According to DFT (r2SCAN), the (112) surface of Sm2CrNiSi4 in Pmmn has an E_vac − EF of 3.8 eV.
At the DFT (r2SCAN) level, the (31-1) facet of monoclinic GaAlS3 (gallium aluminum sulfide) in Cc shows a surface energy of 0.6 J/m².
At the r2SCAN+U level, triclinic La3TiO6 (lanthanum titanium oxide) in P-1 shows an average volume per atom of 14 Å³/atom.
According to DFT (r2SCAN), ScCuSn in F-43m has an average volume per atom of 20 Å³/atom.
According to DFT (r2SCAN), the (11-22) facet of hexagonal LiBaAs (lithium barium arsenide) in P-6m2 has an ionisation energy of 3.5 eV.
Experimentally, FeO (Fm-3m) has a formation enthalpy of -64.62 kcal/mol (298 K). According to r2SCAN+U, monoclinic FeO (iron oxide) in P2_1/c has a ΔEf of -1.4 eV per atom.
At the hybrid DFT (HSE06) level, V4PoTe3 in Pmm2 shows a calculated energy band gap of 1.1 eV.
According to the RPA on the bulk modulus (on r2SCAN's orbitals), tetragonal Be2AlPN4 in I-42m has a bulk modulus in the random-phase approximation of 232 GPa.
According to r2SCAN+rVV10, RuSiO6 in Cm (remark: the magnetic order is undecided) has a net magnetic moment μ of 0.1 Bohr magnetons per atom.
According to r2SCAN+U, orthorhombic AlCr4SiS8 in Pmc2_1 has a ΔEf of -0.9 eV per atom.
According to DFT (r2SCAN), anti-bixbyite Zn3N2 (spin-restricted) has an average volume per atom of 11 Å³/atom.
At the hybrid DFT (HSE06) level, AgGeAsO6 in P312 shows a calculated energy band gap of 1.6 eV.
According to DFT (r2SCAN), monoclinic Pd2InF7 (palladium indium fluoride) in C2/c has an average volume per atom of 15 Å³/atom.
According to r2SCAN+rVV10, hexagonal InBS3 in P6_1 has an average volume per atom of 21 Å³/atom.
According to HSEsol, triclinic (NO2)2Zr4(NO3)(PO4)2(OH)F10 in P1 has a calculated energy band gap of 4.2 eV.
According to hybrid DFT (HSE06), triclinic Gd2Ge2O7 in P1 has a calculated energy band gap of 5.2 eV.